Calculated properties

| compound | space group | case | functional | remark | result |
|---|---|---|---|---|---|
| LaAlO₃ with an amorphous structure | - | reaction La-O + H2O → La-OH + H-O of one molecule with one La-O bond, for one 2.48 Å La–O linkage taken as typical, its attacked La having 8 bonds to O and its outgoing O bridging 4 La at 94°, 98° and 147° to the linkage | r2SCAN+rVV10 | a learned potential made the glass; the attacked bond doesn't fully break | computed gamma-point energy gap of the simulation cell at the TS geometry 4.06 eV; computed zone-center band gap of the reacted supercell 4.00 eV |
| 3C-SiC | F-43m | N on C's site next to a vacancy of Si, 3C polytype, charge 0, spin 3/2, about C3v symmetry, nucleus: Si with 4 C at 1.88 to 1.89 Å, 4.61 Å from the atom with the most spin, mean of 6 alike | DD-PBE0 on HSE06 geometries | a state with opposed spins is lower; not HSE06's ground state; the isotropic part lacks core polarization | ²⁹Si Fermi contact term -2.11 MHz; ²⁹Si anisotropic hyperfine parameter b (with A∥ = a + 2b) -0.43 MHz |
| a-SiO₂ with free OH groups (restructured, HCl uptake of 2.8 molecules nm⁻²) | - | lateral cell area of 1.45 nm² | r2SCAN+rVV10 | a rebuilt layer, which a real surface needn't reach; from a provisional projection; one patch of a glass that a learned potential made | arithmetic mean of the Cl-Si ICOHP over added Cl atoms bonded to 1 Si -8.43 eV; ICOBI bond index of the Cl–Si bonds, averaged over added Cl with Si coordination number 1 0.93 |
| SiF₄ on non-crystalline Si₃N₄ with surface densities of 4.3 NH₂ and 4.3 NH per nm² | - | intact molecule, surface coverage 0.86 nm^-2 | RPBE-D3//r2SCAN+rVV10 | not checked against measurements; one small patch, and a learned potential made the glass; the surface is metastable, as it has a lower form; at best metastable, as a reacted form is lower in r2SCAN+rVV10 | E_ads (negative for stable adsorption) -0.77 eV |